Simulation summary

| Crystal | Symmetry | Case | Method | Remark | Substitution energy [eV] |
|---|---|---|---|---|---|
| tetragonal Zr₃GeO₈ | I4̄2m, tetragonal | Li at the Ge position, 1 out of 4 | PET-OMat-S (machine-learned potential) | - | 5.98 |
| tetragonal ordered Cd₀.₂Zn₀.₈S₀.₈Se₀.₂ | I4̄m2, tetragonal | I at the Se position, 1 out of 5 | DFT-LDA | doubtful: it includes the strain energy of another functional's geometry | 1.53 |
| monoclinic La₂ZnPtO₆ | C2/m, monoclinic | Li at the Zn position, 1 out of 4 | DFT (PBEsol) | - | -0.55 |
| orthorhombic MgLaNO | Pca2₁, orthorhombic | Sb at the Mg position, 1 out of 8 | MACE-MPA-0 (machine-learned potential) | - | 3.90 |
| rhombohedral V₂CS₂ | R3̄m, rhombohedral | As at the S position, 1 out of 14 | HSE06+D3(BJ) | doubtful: it includes the strain energy of another functional's geometry | 1.21 |
| Cu2In3 | P-3m1 | Zn substituting for In (11-fold site), 1 in 18 | r2SCAN+D3(BJ) | - | -0.10 |
| trigonal lithium niobate | - | Pt at the Nb position, 1 out of 8 | HSE06 hybrid DFT | doubtful: it includes the strain energy of another functional's geometry | 10.10 |
| cubic Hf3N4 | I-43d | Bi substituting for Hf, 1 in 12 | r2SCAN+rVV10 | doubtful: it includes the strain energy of another functional's geometry | 8.50 |
| cubic Ti₃Sn | Pm3̄m, cubic | Zn at the Sn position, 1 out of 8 | DFT-LDA | doubtful: it includes the strain energy of another functional's geometry | 0.66 |
| tetragonal BaMgLaRuO₆ | I4̄, tetragonal | Sr at the Ba position, 1 out of 4 | DFT (PBEsol) | not the ground state | -0.20 |
| rock-salt scandium phosphide | Fm3̄m, cubic | Se at the P position, 1 out of 27 | SevenNet-0 (machine-learned potential) | - | -0.65 |
| trigonal Hf₂Zr₂NbS₁₀ | P3m1, trigonal | I at the S position (site 4 of 10), 1 out of 30 | PET-OMat-S (machine-learned potential) | doubtful: it includes the strain energy of another functional's geometry | 0.49 |
| A15 Mo3Si | Pm-3n | Au substituting for Si, 1 in 8 | DFT (PBEsol) | - | 1.88 |
| monoclinic Ti₄GaGe₇ | C2, monoclinic | Al at the Ge position (site 1 of 5), 1 out of 28 | r2SCAN+rVV10+SOC | doubtful: it includes the strain energy of another functional's geometry | 0.04 |
| orthorhombic GeSi₅ | Amm2, orthorhombic | C at the Ge position, 1 out of 12 | DFT (PBEsol) | - | 1.35 |
| tetragonal strontium titanate | I4/mcm, tetragonal | Te at the Ti position, 1 out of 8 | GAM | - | 6.76 |
| HfGe2SiO8 | Pm | Sb substituting for Si, 1 in 4 | DFT (PBEsol) | - | 4.64 |
| L12 Ni₃Fe | - | Al at the Ni position, 1 out of 24 | BEEF-vdW | doubtful: it includes the strain energy of another functional's geometry | -0.76 |
| rhombohedral Ag₃NO₃Se | R3c, rhombohedral | I at the Se position, 1 out of 4 | r2SCAN meta-GGA | doubtful | 2.77 |
| HfCuZn | P31m | Mg substituting for Zn, 1 in 9 | DFT (PBEsol) | - | 0.78 |
| orthorhombic Ba₂Zn₄AlSn₃ | C222, orthorhombic | Ni at the Zn position (site 2 of 3), 1 out of 12 | DFT (PBEsol) | - | 0.27 |
| Sc3Se2 | Pnma | W substituting for Sc (site 2 of 3), 1 in 24 | DFT (PBEsol) | - | 3.23 |
| cubic potassium tantalate | Pm3̄m, cubic | Cs at the K position, 1 out of 8 | HSE06 hybrid DFT | doubtful: it includes the strain energy of another functional's geometry | 1.70 |
| orthorhombic La₂Ni₄AgGe₃ | C222, orthorhombic | Ga at the Ge position (4-fold site), 1 out of 9 | r2SCAN meta-GGA | - | 0.32 |
| Si | P21/m | C substituting for Si (site 6 of 9), 1 in 36 | HSE06 hybrid DFT | doubtful: it includes the strain energy of another functional's geometry | 1.75 |
| 2H-niobium diselenide | P6₃/mmc, hexagonal | Cr at the Nb position, 1 out of 8 | r2SCAN meta-GGA | doubtful: it includes the strain energy of another functional's geometry | 0.85 |
| rhombohedral lithium niobite | R3m, rhombohedral | Mo at the Nb position, 1 out of 13 | DFT (PBEsol) | - | 3.02 |
| orthorhombic UAu₂Al₂ | Cmme, orthorhombic | Lu at the U position, 1 out of 6 | SOGGA11 | not the ground state | -3.38 |
| trigonal Hf₂VCN₂ | P3m1, trigonal | Ta at the Hf position (next to 6 N), 1 out of 8 | r2SCAN meta-GGA | doubtful: the cells may differ in a second way, such as a distortion that only some of them made, so their differences needn't come from the stated change | 1.74 |
| trigonal TiMo₃S₅Se₃ | P3m1, trigonal | Te at the Se position (site 3 of 3), 1 out of 9 | r2SCAN+D3(BJ) | - | 0.81 |
| orthorhombic magnesium germanium nitride | Pna2₁, orthorhombic | Mn at the Ge position, 1 out of 8 | PET-OMat-S (machine-learned potential) | - | 1.24 |
| tetragonal Fe₄Pd₅ | I4/mmm, tetragonal | Mn at the Fe position, 1 out of 12 | DFT (PBEsol) | doubtful: the result may have an error that comes from the set-up or the analysis | -0.02 |